Simulation summary

| formula | symmetry | system | method | E_vac − E_VBM [eV] |
|---|---|---|---|---|
| SnMg2SiN4 | I-4 | (100)-oriented surface, d_slab = 4.7 Å | DFT-PBEsol | 4.44 |
| Sn2SeTe | R-3m | (11-20) surface, 4.3 Å film | revPBE | 4.64 |
| GaCuAsCl | Cc | (010)-oriented surface, d_slab = 7.9 Å | DFT-PBE | 4.90 |
| KNaTe | Pnma | (001) surface, 9.4 Å film | PBE+D4 | 3.51 |